First-principles data

crystal & symmetry & method & DOS within ~0.2 eV of E$_F$ [states/eV per atom] \\
\hline
intermetallic Mg$_4$Ag$_3$ & I4/mmm & HISS & 0.234 \\